Computed values

crystal & symmetry & case & theory & remark & ΔE$_f$ [eV per atom] & experiment \\
\hline
CoNi$_5$ & P4/mmm, No. 123 & - & r²SCAN-L & doubtful: it includes the strain energy of another functional's geometry & 0.00 & - \\
Nb$_3$CrAl$_2$C$_2$ & P3m1, No. 156 & - & PET-OMat-S (machine-learned potential) & - & -0.41 & - \\
Sc4ZrAu & P4/mmm & - & r²SCAN+SOC & - & -0.27 & - \\
Cs$_4$In$_4$Po$_3$Te & Cm, No. 8 & - & r2SCAN & - & -0.75 & - \\
MgSiSe$_3$ & C2/c, No. 15 & - & r²SCAN+rVV10 & doubtful: it includes the strain energy of another functional's geometry & -0.81 & - \\
NbWMoSe$_6$ & Cm, No. 8 & - & HSE06 & doubtful: it includes the strain energy of another functional's geometry & -0.77 & - \\
BaGa$_6$ & Cmcm, No. 63 & - & PET-OMAD-S (machine-learned potential) & - & -0.29 & - \\
L12 TaRh$_3$ & - & - & r2SCAN & - & -0.64 & - \\
Zr3TiS8 & Cmmm & - & PBEsol & - & -1.41 & - \\
HfTi$_3$WC$_5$ & R3m, No. 160 & - & vdW-DF-C09 & - & -0.84 & - \\
Ni$_3$Pt$_5$Si$_4$ & I$\bar{4}$2m, No. 121 & I-42m order with 75% unlike pairs & r2SCAN & - & -0.65 & - \\
MgLaNi$_2$Ga$_2$ & P$\bar{3}$m1, No. 164 & - & PBEsol & - & -0.47 & - \\
Cd$_5$Zn$_2$Se$_3$Te$_4$ & Imm2, No. 44 & - & PET-MAD-S 1.6 (machine-learned potential) & - & -0.45 & - \\
Sc$_2$HfPd & P4/mmm, No. 123 & - & r2SCAN & - & -0.41 & - \\
CaFeGe$_2$ & Cmcm, No. 63 & - & r2SCAN & - & -0.31 & - \\
Cs$_3$TlF$_4$ & R3m, No. 160 & - & PBEsol & - & -2.41 & - \\
Ru4Au5 & I4/mmm & - & SevenNet-l3i5 (machine-learned potential) & - & 0.22 & - \\
Cr3Si-type trimolybdenum silicide & - & - & PBEsol & - & -0.37 & formation enthalpy = -117 kJ/mol (298 K) \\
uranium diantimonide & Pnma, No. 62 & - & PET-OMat-S (machine-learned potential) & - & -0.23 & USb2 (P4/nmm): formation enthalpy = -173.6 kJ/mol, or -0.5997 eV/atom (298.15 K, direct reaction calorimetry) \\
Na$_2$LaYS$_4$ & P2/m, No. 10 & - & SevenNet-0 (machine-learned potential) & - & -1.85 & - \\
Y$_{12}$InSn$_3$ & P4/mmm, No. 123 & - & PBEsol & - & -0.44 & - \\
AlB$_4$Sb$_3$P$_2$ & Fmm2, No. 42 & - & r²SCAN+rVV10 & - & 0.57 & - \\
Zr$_2$TiMoSi$_4$ & Pm, No. 6 & - & r2SCAN & - & -0.69 & - \\
SnSiP2 & I-42d & - & r2SCAN & - & 0.06 & - \\